DFT results

Q: What does r2SCAN+rVV10 with HSE06 band edges give for TiO2(112) [I4_1/amd] with a hexagonal ZnO(11-20) overlayer?
A: The band offset VBM(ZnO) − VBM(TiO2) is 0.35 eV and the band offset CBM(ZnO) − CBM(TiO2) is -0.72 eV.
When the interface of TiO2 with ZnO is measured, the valence band offset is 0.57 eV (ZnO's edge is the higher, TiO2 is anatase) and the conduction band offset is 0.1 eV (ZnO's edge is the higher, nanostructure, ZnO nanosheets on rutile TiO2 nanowires, XPS and optical gaps).